{"compound": "Ga9HfSc2", "space_group": "P4/mmm, no. 123", "method": "r2SCAN", "imaginary dielectric function ε2 (interband only) at 3 eV": 16, "imaginary dielectric function ε2 (interband only) at 5 eV": 12}
{"compound": "LaAu5Al2", "space_group": "Immm", "method": "r2SCAN", "La 5d electron count per atom (filled states)": 2.0, "barycentre of the filled part of the La 5d band referenced to the Fermi energy [eV]": -2.70, "La 4f electron count per atom (filled states)": 0.2, "barycentre of the filled part of the La 4f band referenced to the Fermi energy [eV]": -2.07, "Au 5d electron count per atom (filled states)": 9.6, "barycentre of the filled part of the Au 5d band referenced to the Fermi energy [eV]": -4.92}
{"compound": "CsNaH2", "space_group": "P4/nmm", "method": "HSE06", "computed VBM–CBM gap [eV]": 3.69}
{"compound": "LiO6Si2Ti", "space_group": "C2/c, no. 15", "method": "r2SCAN+U shifted to the HSE06 gap", "n(0)": 1.73, "high-frequency dielectric constant": 2.98, "refractive index at 589 nm": 1.76, "optical birefringence (λ → ∞)": 0.026, "589 nm birefringence": 0.035, "constringence": 26}